Simulation summary

## Sr2N (R-3m)
vdW-DF-cx results
atomic volume: 28.6 Å3/atom

## RbCaCl3 (R-3c)
DFT-HSE06 results
calculated minimum direct energy gap: 6.72 eV
calculated band gap in the presence of spin-orbit coupling: 6.70 eV